Calculated properties

compound & space group & system & method & remark & volume per atom [Å³/atom] \\
\hline
Y3FeAl5 & P-62m & - & HISS & not the ground state; doubtful & 20.6 \\
Al6Se5S & P3m1 & at 1 GPa & r2SCAN+D3(BJ) & - & 23.5 \\
CSe2 & Pbcn & - & HSE06+D3 & - & 34.2 \\
potassium gold phosphide (KAu$_{2}$P) & I-42d & +1.5% biaxial strain in the (001) plane & MACE-MPA-0 (machine-learned potential) & doubtful & 32.2 \\
ZrPtAl & P-62m & - & PET-OMAD-S (machine-learned potential) & - & 17.4 \\
intermetallic MnCo$_{2}$Ga$_{3}$ & P4/mmm & - & SevenNet-0 (machine-learned potential) & doubtful: it relaxed to a cell whose proportions differ from the given one's by over 8% & 12.4 \\
rubidium niobium telluride (Rb$_{3}$NbTe$_{4}$) & I-43m & - & DFT (r2SCAN) & - & 43.6 \\
In3GaSe3S & Cm & -2% biaxial strain in the (100) plane & r2SCAN+D3(BJ) & - & 26.8 \\